We ran PBEsol ΔSCF on HSE06 geometries on a C atom (bonded to 1 C at 1.57 Å and 3 Si at 1.92 to 1.94 Å; 1.7 Å from the defect's centre; 5.9 Å into the 4H-SiC from the interface at the C face (000-1) of 4H-SiC) at a Si vacancy (charge +1; spin moment 1 μB; 6.4 Å into the 4H-SiC from the interface at the C face (000-1) of 4H-SiC) in a stack of SiO2/4H-SiC (polar faces) (remark: atoms' shifts narrowly missed their lab check; one small model of the interface; the mean of any spin-split line; atoms move off their sites) and found that its C 1s core-level shift relative to the same atom in the defect-free structure is 1.05 eV.
We ran PBEsol ΔSCF on r²SCAN+rVV10 geometries on a C atom (bonded to H and 2 C; one of 3 alike) of intact adsorbed aniline on p(2×2) asymmetric-dimer reconstruction of clean Si(100) (surface coverage 0.85 nm⁻²) (remark: not checked against measurements; less sure, as electrons probably drifted into a level that the hole pulls down) and found that its C 1s BE shift vs. C bound to H and 2 C in aniline vapor, averaged over 3 such atoms is -0.37 eV.
When a C atom (bonded to 3 C and Ru) of intact adsorbed Ru(EtCp)2 on structurally distorted (100)-oriented cubic TaN with a bare surface (surface coverage 0.65 nm⁻²) is calculated with r²SCAN ΔSCF on r²SCAN+rVV10 geometries (remark: not checked against measurements; the thin slab distorts; the surface is metastable, as it has a lower form; a lower magnetic state wasn't used; partly dissociated, with a bond stretched by over 18%; the slab is probably too thin, so it may be 0.4 eV off; a bond of the surface opens), the core-level C 1s binding-energy shift (relative to C bonded to 3 C and Ru in gaseous Ru(EtCp)2, after adding the adsorbate-free surface's work function) is -1.82 eV, the initial-state part of the C 1s shift (relative to C bonded to 3 C and Ru in gaseous Ru(EtCp)2, after adding the adsorbate-free surface's work function) is 0.21 eV and the final-state (screening) part of the C 1s shift (relative to C bonded to 3 C and Ru in gaseous Ru(EtCp)2, after adding the adsorbate-free surface's work function) is -2.03 eV.
We ran r²SCAN ΔSCF on r²SCAN+rVV10 geometries on a C atom (in C5H7O2; bonded to 3 H and C; C-C 1.49 Å) of reacted acetylacetone (enol) (split into C5H7O2 (on Hf) and H (on O)) on hydroxylated (-111) facet of m-HfO2 bearing 2.3 terminal and 2.3 bridging OH groups plus 2.3 adsorbed H2O per nm² (surface coverage 0.76 nm⁻²) (remark: not checked against measurements; other products may be lower) and found that its carbon 1s core-electron binding energy shift (ΔCEBE) relative to the C site bonded to 3 H and one C in gaseous H(acac), 1.50 Å from its non-hydrogen neighbor is -1.33 eV, its initial-state part of the C 1s shift (relative to C bonded to 3 H and C in gaseous Hacac, 1.50 Å from its heavy neighbour) is -0.16 eV and its final-state (screening) part of the C 1s shift (relative to C bonded to 3 H and C in gaseous Hacac, 1.50 Å from its heavy neighbour) is -1.17 eV.
We ran PBEsol ΔSCF on r²SCAN+rVV10 geometries on a C atom (in CHO2; bonded to H and 2 O) of reacted HCOOH (split into CHO2 (on Zn) and H (on O)) on bare wurtzite ZnO(10-10) (coverage 0.75 per nm²) (remark: not checked against measurements; other products may be lower; less sure, as electrons probably drifted into a level that the hole pulls down) and found that its C 1s binding energy shift vs. gaseous HCOOH (reference C bonded to H and 2 O) is -2.19 eV.
When a C atom (in C2H5Zn; bonded to 3 H and C) of the adsorbed product of the step O-H* + ZnEt2 → O-ZnEt* + C2H6 on O/TiN(111) (1 ML in bulk-continuation N sites, 1/3 of the O present as OH) (surface coverage 1.08 nm⁻²) is calculated with RPBE ΔSCF on r²SCAN+rVV10 geometries (remark: not checked against measurements; an idealized termination; the product may have lower forms; the hole is probably overscreened in this small cell), the ΔBE (C 1s, adsorbate-free surface WF added) vs. C bonded to 3 H and C in DEZn gas is -1.34 eV.
We ran HSE06 ΔSCF on r²SCAN+rVV10 geometries on a C atom (in C2H10N3Si; bonded to 3 H and N; one of 2 alike) of the adsorbed product of the step N-SiH(NMe2)2* + N2H4 → N-SiH(NMe2)(NHNH2)* + HNMe2 (earlier: SiH(NMe2)3 binds at N-H and loses NMe2 as HNMe2) on β-Si3N4(0001) surface with 6.0 NH2 and 6.0 NH groups per nm² (surface coverage 0.67 nm⁻²) (remark: not checked against measurements; the product may have lower forms) and found that its C 1s core-level shift relative to C bonded to 3 H and N in gas-phase SiH(NMe2)3 is -1.17 eV.
We ran r²SCAN ΔSCF on r²SCAN+rVV10 geometries on a C atom (in CH3; bonded to 3 H, and to Ga of the surface) of reacted AlMe3 (split into C2H6Al (on Ga and O) and CH3 (on Ga)) on bare β-Ga2O3(010) (coverage 0.73 per nm²) (remark: not checked against measurements; the surface is metastable, as it has a lower form; other products may be lower) and found that its C 1s XPS chemical shift vs. gas-phase Al(CH3)3 (its C bonded to 3 H and Al) is -0.18 eV, its initial-state contribution to the C 1s core-level shift relative to C bonded to 3 H and Al in gas-phase AlMe3 is 1.23 eV and its screening contribution to the C 1s CLS relative to gas-phase trimethylaluminum (C bonded to 3 H and Al) is -1.41 eV.
We ran r²SCAN ΔSCF on r²SCAN+rVV10 geometries on a C atom (bonded to 3 H and N; C-N 1.45 Å) of intact adsorbed Zr(NEtMe)4 on hydroxylated monoclinic ZrO2(-111) surface (4.5 bridging OH/nm²) (surface coverage 0.75 nm⁻²) (remark: not checked against measurements; a bond of the surface opens) and found that its ΔEB(C 1s) referenced to the mean of 4 C atoms bonded to 3 H and N in gas-phase TEMAZ is -0.34 eV, its initial-state part of the C 1s shift (relative to C bonded to 3 H and N in gaseous Zr(NEtMe)4, a mean over 4 such atoms) is 0.66 eV and its final-state (screening) part of the C 1s shift (relative to C bonded to 3 H and N in gaseous Zr(NEtMe)4, a mean over 4 such atoms) is -1.00 eV.
When a C atom (bonded to H and 2 C, and to Cu of the surface) of intact adsorbed hexafluoroacetylacetone (enol) on bare Cu(100) surface (surface coverage 0.99 nm⁻²) is calculated with PBEsol ΔSCF on r²SCAN+rVV10 geometries (remark: not checked against measurements), the core-level C 1s binding-energy shift (relative to C bonded to H and 2 C in gaseous Hhfac, after adding the adsorbate-free surface's work function) is -2.72 eV.
We ran RPBE ΔSCF on r²SCAN+rVV10 geometries on a C atom (bonded to H and 2 C, and to 3 Mo of the surface) of intact adsorbed HfCp2Me2 on bare Mo(110) (coverage 0.89 per nm²) (remark: not checked against measurements; partly dissociated, with a bond stretched by over 18%; at best metastable, as a reacted form is lower) and found that its core-level C 1s binding-energy shift (relative to C bonded to H, 2 C and Hf in gaseous HfCp2Me2, after adding the adsorbate-free surface's work function) is -0.72 eV.
We ran HSE06 ΔSCF on r²SCAN+rVV10 geometries on a C atom (in C8H25HfN4; bonded to 3 H and N; one of 8 alike) of reacted Hf(NMe2)4 (split into C6H18HfN3 (on O) and C2H7N (with H from the slab, with no bond to the surface)) on AlN(10-10) slab with each top Al terminated by a single OH and each top N by a single H (surface coverage 1.08 nm⁻²) (remark: not checked against measurements; the surface is metastable, as it has a lower form; other products may be lower) and found that its C 1s binding-energy shift relative to gas-phase Hf(NMe2)4 (C bonded to 3 H and N), averaged over 8 atoms of this kind is -1.03 eV.
When the carbon–titanium complex (C_Si–Ti_Si) in 4H-silicon carbide [P6_3mc] (4H polytype, charge 0, on the Si site with 4 C at 1.88 to 1.89 Å, atom: C with 3 Si at 1.86 Å and 1 Ti at 2.02 Å, 2.0 Å from the defect) is calculated with r²SCAN ΔSCF (remark: such values missed their lab check), the C 1s core-level shift relative to the same site in the perfect crystal is -0.54 eV, the C 1s core-level shift with respect to the site-averaged pristine bulk value is -0.57 eV, the initial-state component of the carbon 1s XPS chemical shift, referenced to the same crystallographic site in the defect-free host is -0.40 eV and the screening contribution to the C 1s binding-energy shift with respect to the corresponding site in the pristine crystal is -0.14 eV.
We ran r²SCAN ΔSCF on r²SCAN+rVV10 geometries on a C atom (in C12H33HfN4; bonded to 2 H, N and C; C-N 1.45 Å, C-C 1.53 Å; one of 3 alike) of reacted Hf(NEtMe)4 (turned into C12H33HfN4 (with H from the slab, on O)) on α-quartz SiO2(0001) with 9.7 geminal silanols per nm² (coverage 0.70 per nm²) (remark: not checked against measurements; other products may be lower) and found that its EB(C 1s) − EB(C 1s of C bonded to 2 H, N and C in gas-phase Hf(NEtMe)4) is -0.17 eV.
When a C atom (bonded to O and 2 C, and to Co of the surface) of intact adsorbed acetone on bare Co(0001) surface (surface coverage 1.19 nm⁻²) is calculated with r²SCAN ΔSCF on r²SCAN+rVV10 geometries (remark: not checked against measurements), the core-level C 1s binding-energy shift (relative to C bonded to O and 2 C in gaseous acetone, after adding the adsorbate-free surface's work function) is -3.74 eV, the initial-state part of the C 1s shift (relative to C bonded to O and 2 C in gaseous acetone, after adding the adsorbate-free surface's work function) is 0.88 eV and the final-state (screening) part of the C 1s shift (relative to C bonded to O and 2 C in gaseous acetone, after adding the adsorbate-free surface's work function) is -4.62 eV.
When a C atom (in C2H6Al; bonded to 3 H and Al; one of 2 alike) of the adsorbed product of the step AlMe3 → AlMe2* + Me* on bare Al(111) surface (surface coverage 0.91 nm⁻²) is calculated with PBEsol ΔSCF on r²SCAN+rVV10 geometries (remark: not checked against measurements; the product may have lower forms), the vacuum-referenced C 1s BE shift (adsorbate-free substrate's work function added) from the vapor-phase AlMe3 value for C with bonds to 3 H and Al is -2.01 eV.